DFT results

Q: What does the bands' velocities (r2SCAN, with PBEsol's spin-orbit correction) give for AlB2-type HfB₂?
A: The Drude plasma frequency from r2SCAN, SOC-corrected where applicable is 4.63 eV.

Task: estimate the the bands' velocities (r2SCAN, with PBEsol's spin-orbit correction) result for TaIr₈ (I4/mmm, tetragonal).
Answer: Drude plasma frequency from r2SCAN, SOC-corrected where applicable 4.96 eV

Q: What does the bands' velocities (r2SCAN, with PBEsol's spin-orbit correction) give for Ta₂MoSeS₅ (Cm, monoclinic)?
A: The Drude plasma frequency from r2SCAN, SOC-corrected where applicable is 2.61 eV.

Q: What does the bands' velocities (r2SCAN, with PBEsol's spin-orbit correction) give for ordered Hf₀.₁₂₅Zr₀.₈₇₅ (P-6m2, hexagonal) (spin-orbit: if heavy)?
A: The Drude plasma frequency from r2SCAN, SOC-corrected where applicable is 3.81 eV.

Q: What does the bands' velocities (r2SCAN, with PBEsol's spin-orbit correction) give for Hf₅ZnSb₃ (P6₃/mcm, hexagonal)?
A: The Drude plasma frequency from r2SCAN, SOC-corrected where applicable is 2.16 eV.

Q: What does the bands' velocities (r2SCAN, with PBEsol's spin-orbit correction) give for Sr2PtAs2 (C2/m)?
A: The Drude plasma frequency from r2SCAN, SOC-corrected where applicable is 2.37 eV.

Task: estimate the the bands' velocities (r2SCAN, with PBEsol's spin-orbit correction) result for YPtGa (Pnma, orthorhombic).
Answer: Drude plasma frequency from r2SCAN, SOC-corrected where applicable 3.70 eV

Q: What does the bands' velocities (r2SCAN, with PBEsol's spin-orbit correction) give for Hf₂ZrGaN (Cmcm, orthorhombic)?
A: The Drude plasma frequency from r2SCAN, SOC-corrected where applicable is 4.05 eV.

Task: estimate the the bands' velocities (r2SCAN, with PBEsol's spin-orbit correction) result for Y₄HfN₅ (C2/m, monoclinic) (spin-orbit: if heavy).
Answer: Drude plasma frequency from r2SCAN, SOC-corrected where applicable 4.17 eV

Q: What does the bands' velocities (r2SCAN, with PBEsol's spin-orbit correction) give for SrBi₃ (Pm-3m, cubic)?
A: The Drude plasma frequency from r2SCAN, SOC-corrected where applicable is 5.16 eV.

Task: estimate the the bands' velocities (r2SCAN, with PBEsol's spin-orbit correction) result for Ta₅Si₃N (P6₃/mcm, hexagonal).
Answer: Drude plasma frequency from r2SCAN, SOC-corrected where applicable 3.51 eV

Task: estimate the the bands' velocities (r2SCAN, with PBEsol's spin-orbit correction) result for TiTa4W3 (Pmmm).
Answer: Drude plasma frequency from r2SCAN, SOC-corrected where applicable 5.38 eV